Calculated properties

We ran r²SCAN on Ca3YIn4 (P4/mmm, #123) and found that its ρλ figure of merit along the worst transport axis is 16.8 ×10⁻¹⁶ Ω m².
We ran r²SCAN on Ti2WGa2 (P4/mbm) and found that its DOS(E_F) is 0.56 per eV per atom.
When Sc4NbRh5 (P4/mmm) is calculated with r²SCAN, the mean net atomic charge of Sc from Bader analysis is 1.56 e, the mean net atomic charge of Nb from Bader analysis is 1.16 e and the mean net atomic charge of Rh from Bader analysis is -1.48 e.
When Na3GaP2 (Ibam, #72) is calculated with r²SCAN, the K/G is 1.88, the longitudinal sound velocity is 4.33 km/s, the transverse speed of sound is 2.42 km/s, the mean sound speed is 2.69 km/s, the T_D is 283 K and the minimum lattice thermal conductivity is 0.64 W/m-K.
We ran r²SCAN on Sc2MnC2 (C2/m, #12) and found that its modulus of elasticity in shear is 83.4 GPa, its Young modulus is 202 GPa, its Poisson ratio is 0.21, its crystallographic density D_x is 4.11 g/cm³, its modulus of hydrostatic compression is 117 GPa and its universal anisotropy index A^U is 0.25.
When Sr5Si2Sb (I4/mcm, #140) is calculated with r²SCAN, the mean net atomic charge of Sr from Bader analysis is 1.27 e, the mean net atomic charge of Si from Bader analysis is -1.92 e and the mean net atomic charge of Sb from Bader analysis is -2.19 e.
When Y4MgAg3 (Pmmm, #47) is calculated with r²SCAN, the number of electrons in occupied 4d states per Y atom is 2.2, the Y 4d-band center vs. E_F (occupied states) is -1.62 eV, the number of electrons in occupied 4d states per Ag atom is 9.7 and the Ag 4d-band center vs. E_F (occupied states) is -5.14 eV.
When Hf2Mo4Ga3C3 (C2/c) is calculated with r²SCAN, the number of electrons in occupied 5d states per Hf atom is 2.9, the Hf 5d-band center vs. E_F (occupied states) is -3.40 eV, the number of electrons in occupied 4d states per Mo atom is 5.1, the Mo 4d-band center vs. E_F (occupied states) is -3.44 eV, the number of electrons in occupied 4s states per Ga atom is 1.1 and the Ga 4s-band center vs. E_F (occupied states) is -6.97 eV.
When Cs2TlCl4 (I4/mmm, #139) is calculated with r²SCAN+rVV10, the ΔE_f is -1.79 eV per atom.
When TaPtCu (Imm2, #44) is calculated with r²SCAN, the ⟨ε_2^inter⟩ (800–2500 nm) is 22.
When Au6Sn2Ge (C2/m, #12) is calculated with HSE, the calculated energy band gap is 0.00 eV.
When BaCuTe2S4 (I-42m, #121) is calculated with r²SCAN, the S quadrupolar coupling magnitude is 26.5 MHz and the highest S NQR frequency is 13.8 MHz.
We ran r²SCAN+rVV10 on BiInSeS2 (P2_1/m, #11) and found that its stiffness matrix element C11 is 62.4 GPa, its stiffness matrix element C12 is 22.1 GPa, its stiffness matrix element C13 is 19.5 GPa, its stiffness matrix element C22 is 86.3 GPa, its stiffness matrix element C23 is 22.3 GPa and its stiffness matrix element C33 is 65.0 GPa.
We ran r²SCAN on Zr10Ga6C (P-31m, #162) and found that its number of electrons in occupied 2p states per C atom is 3.3 and its C 2p-band center vs. E_F (occupied states) is -3.06 eV.
When RbNaTcF6 (P-31c, #163) is calculated with r²SCAN, the V_zz(Rb) is -2.93 ×10²¹ V/m², the asymmetry parameter of the electric field gradient at Rb is 0.00, the Rb quadrupolar coupling magnitude is 9.46 MHz, the highest Rb NQR frequency is 4.73 MHz, the V_zz(Na) is 0.63 ×10²¹ V/m² and the asymmetry parameter of the electric field gradient at Na is 0.00.
When BaCeV2O8 (P-3m1) is calculated with r²SCAN, the ΔE_f is -3.03 eV per atom.